Computed values

## V$_4$Pd$_2$C$_3$ in P-3m1, #164
DFT (LDA) results
ρ: 8.03 g/cm³
formation energy with respect to competing phases: 39 meV per atom
density of states at the Fermi level: 0.60 per eV per atom

## KBa2Au4 in I-42d, (001) surface
DFT (r2SCAN) results
surface energy per unit area: 0.4 J/m2

## alpha-Ga2O3 in R-3c
HSE06 (on a learned potential's structures, which DFT didn't relax again where its forces were small, with any size correction from that potential's own relaxations, and in HSE06's lattice) results
HSE06 migration barrier of interstitial Cu along the lowest-energy path: 1.37 eV

## K2PbSnBr2Cl4 in P21/c
r2SCAN+rVV10 results
shear modulus: 7 GPa
Young's modulus (Y): 18 GPa